DFT results

At the r2SCAN+rVV10 level, iron (110) on MoSi-terminated trimolybdenum silicide (001) shows a work of separation W$_{sep}$ of 4.38 J m-2, a work of adhesion W$_{ad}$ (at most 2γ_metal) of 4.38 J m-2, a wetting angle of 57 deg and an equilibrium interface separation d$_{eq}$ of 1.98 angstrom.

At the r2SCAN+rVV10 level, R-3m KLaTe2(10-11) on R3c LiNbO3(11-20) shows a work of separation W$_{sep}$ of 0.86 J m-2, a minimum interfacial distance of 2.29 angstrom and an interface dipole (ID) of -0.63 eV.

According to r2SCAN+rVV10, Ama2 Sr2SnS4(100) on Pm-3m LaAlO3(110) has a work of separation W$_{sep}$ of 0.76 J m-2, a minimum interfacial distance of 2.44 angstrom and an interface dipole (ID) of -1.78 eV.

At the r2SCAN+rVV10 level, cadmium selenide (110) [F$\bar{4}$3m] on silver aluminum telluride (110) [I$\bar{4}$2d], lattice match 3 shows an ideal work of separation of 0.29 J m-2, a minimum distance across the interface of 2.46 angstrom and an interfacial dipole step Δ$_{dip}$ of -0.02 eV.

At the r2SCAN+rVV10 level, iridium (111) [Fm$\bar{3}$m] on Sr$_2$PdO$_3$ (001) [Immm] (remark: this method failed a lab check: work of separation) shows a work of separation W$_{sep}$ of 0.98 J m-2.

According to r2SCAN+rVV10, Cd(0001) on Ti-ended Ti5Si3(10−11) (Mn5Si3 structure) has a work of separation W$_{sep}$ of 2.09 J m-2, a work of adhesion W$_{ad}$ (at most 2γ_metal) of 0.92 J m-2, a wetting angle of 0 deg and an equilibrium interface separation d$_{eq}$ of 1.83 angstrom.

According to r2SCAN+rVV10, silver aluminum sulfide (101) [I$\bar{4}$2d] on strontium zirconate (100) [Pm$\bar{3}$m] has a work of separation W$_{sep}$ of 1.52 J m-2, a minimum interfacial distance of 1.76 angstrom and an interface dipole (ID) of 2.44 eV.

At the r2SCAN+rVV10 level, titanium nitride (001) on lanthanum scandate (100) (remark: this method failed a lab check: a work of adhesion's change between two substrates) shows a work of separation W$_{sep}$ of 1.06 J m-2, a work of adhesion W$_{ad}$ (at most 2γ_metal) of 1.06 J m-2 and a wetting angle of 114 deg.

According to r2SCAN+rVV10, F-43m AlAs(110) on I-42d CdSnP2(110) has an ideal work of separation of 1.81 J m-2, a minimum distance across the interface of 2.34 angstrom and an interfacial dipole step Δ$_{dip}$ of 0.01 eV.

According to r2SCAN+rVV10, palladium (001) on baddeleyite-structured zirconia (111) (remark: this method failed a lab check: a work of adhesion's change between two substrates) has a work of separation W$_{sep}$ of 1.32 J m-2, a work of adhesion W$_{ad}$ (at most 2γ_metal) of 1.32 J m-2 and a wetting angle of 112 deg.

At the r2SCAN+rVV10 level, LiGa (111) [Fd$\bar{3}$m] on niobium disilicide (0001) [P6$_2$22] shows a work of separation W$_{sep}$ of 1.36 J m-2, a minimum interfacial distance of 2.40 angstrom and a contact potential difference of -1.29 eV.

According to r2SCAN+rVV10, titanium (0001) on MoSi-terminated trimolybdenum silicide (001) (remark: this method failed its lab check) has a work of separation W$_{sep}$ of 4.71 J m-2, a work of adhesion W$_{ad}$ (at most 2γ_metal) of 4.71 J m-2 and a wetting angle of 16 deg.

At the r2SCAN+rVV10 level, tantalum carbide (100) [Fm$\bar{3}$m] on barium hydride (011) [Pnma] (remark: this method failed a lab check: work of separation) shows a work of separation W$_{sep}$ of 1.37 J m-2.

According to r2SCAN+rVV10, Co$_2$Al$_9$ (001) [P2$_1$/c] on lead selenide (100) [Fm$\bar{3}$m] (remark: this method failed a lab check: work of separation) has a work of separation W$_{sep}$ of 1.12 J m-2.

According to r2SCAN+rVV10, cobalt (0001) [P6$_3$/mmc] on strontium carbonate (100) [Pnma] (remark: this method failed a lab check: work of separation) has a work of separation W$_{sep}$ of 0.83 J m-2.

According to r2SCAN+rVV10, ThIr$_5$ (0001) [P6/mmm] on ditellurium pentoxide (001) [P2$_1$] (remark: this method failed a lab check: work of separation) has a work of separation W$_{sep}$ of 2.00 J m-2.

According to r2SCAN+rVV10, NdHg (111) [Pm$\bar{3}$m] on rhodium trifluoride (01$\bar{1}$2) [R$\bar{3}$c] (remark: this method failed a lab check: work of separation) has a work of separation W$_{sep}$ of 3.97 J m-2.

At the r2SCAN+rVV10 level, silver gallium sulfide (110) [I$\bar{4}$2d] on sodium sulfide (111) [Fm$\bar{3}$m] shows a work of separation W$_{sep}$ of 0.40 J m-2, a minimum interfacial distance of 2.29 angstrom and an interface dipole (ID) of 1.98 eV.

According to r2SCAN+rVV10, chromium nitride (100) [Fm$\bar{3}$m] on rubidium manganese fluoride (100) [Pm$\bar{3}$m] has a work of separation W$_{sep}$ of 1.88 J m-2, a minimum interfacial distance of 2.07 angstrom and an interface dipole (ID) of 1.05 eV.

According to r2SCAN+rVV10, arsenic (0001) [R$\bar{3}$m] on chromium tetraboride (001) [Pnnm] has a work of separation W$_{sep}$ of 1.43 J m-2, a minimum interfacial distance of 2.13 angstrom and a contact potential difference of -0.55 eV.

According to r2SCAN+rVV10, cadmium telluride (110) [F$\bar{4}$3m] on copper gallium diselenide (110) [I$\bar{4}$2d] has a work of separation W$_{sep}$ of 0.29 J m-2, a minimum interfacial distance of 2.69 angstrom and an interface dipole (ID) of -0.42 eV.

At the r2SCAN+rVV10 level, Immm CsO(011) on R-3m CaCN2(11-20) shows a work of separation W$_{sep}$ of 0.42 J m-2, a minimum interfacial distance of 2.30 angstrom and an interface dipole (ID) of -1.34 eV.

At the r2SCAN+rVV10 level, diplatinum silicide (101) [I4/mmm] on CaO$_2$H$_2$ (0001) [P$\bar{3}$m1] (remark: this method failed a lab check: work of separation) shows a work of separation W$_{sep}$ of 0.40 J m-2.

At the r2SCAN+rVV10 level, zirconium (0001) on O-terminated PtCoO$_2$ (01$\bar{1}$1) (remark: this method failed its lab check) shows a work of separation W$_{sep}$ of 4.87 J m-2, a work of adhesion W$_{ad}$ (at most 2γ_metal) of 3.90 J m-2 and a wetting angle of 0 deg.

At the r2SCAN+rVV10 level, tin (100) on N-terminated Ti$_3$AlN (001) (remark: this method failed its lab check) shows a work of separation W$_{sep}$ of 1.96 J m-2, a work of adhesion W$_{ad}$ (at most 2γ_metal) of 1.19 J m-2 and a wetting angle of 0 deg.

According to r2SCAN+rVV10, R-3m Sr3V2O8(0001) on R-3 CaPdF6(01-12) has a work of separation W$_{sep}$ of 0.73 J m-2, a minimum interfacial distance of 2.32 angstrom and an interface dipole (ID) of -2.28 eV.

At the r2SCAN+rVV10 level, Pm-3m TmAu(100) on Immm Na2PtO2(001) (remark: this method failed a lab check: work of separation) shows a work of separation W$_{sep}$ of 2.18 J m-2.

At the r2SCAN+rVV10 level, gallium nitride (110) [F$\bar{4}$3m] on boron nitride (0001) [P6$_3$/mmc] shows a work of separation W$_{sep}$ of 0.37 J m-2, a minimum interfacial distance of 3.21 angstrom and an interface dipole (ID) of 0.33 eV.

According to r2SCAN+rVV10, praseodymium (0001) [P6$_3$/mmc] on silver aluminate (11$\bar{2}$0) [P6$_3$/mmc] (remark: this method failed a lab check: work of separation) has a work of separation W$_{sep}$ of 2.76 J m-2.

According to r2SCAN+rVV10, hafnium silicate (101) [I4$_1$/amd] on lithium antimonide (110) [Fm$\bar{3}$m] has a work of separation W$_{sep}$ of 1.42 J m-2, a minimum interfacial distance of 1.83 angstrom and an interface dipole (ID) of -2.08 eV.

At the r2SCAN+rVV10 level, P6/mmm CoSn(0001) on I4/mmm MoSi2(110) shows a work of separation W$_{sep}$ of 4.28 J m-2, a minimum interfacial distance of 2.34 angstrom and a contact potential difference of 0.56 eV.

At the r2SCAN+rVV10 level, a bilayer of Ti$_2$PS$_2$ (remark: this method failed a lab check: work of separation) shows an ideal work of separation of 0.371 J m-2.